Simulation summary

| crystal | system | method | remark | log10 of the equilibrium fractional coverage by the intact molecule at 250 °C, ignoring reactions |
|---|---|---|---|---|
| a-SiO2 with an OH site density of 4.1 sites/nm² | HfCl4 adsorbed on a full inhibitor layer of butyl(dimethylamino)dimethylsilane (bound by SiMe2(nBu)(NMe2) + H* → SiC6H15* + C2H7N; 2.1 per nm²), less one molecule per cell,, surface cell area 1.45 nm², p = 10 Pa | transition-state theory on optB88-vdW//r2SCAN+rVV10 | not checked against measurements; one patch of a glass that a learned potential made; the slab has a lower form; with estimated vibrations | -3.6 |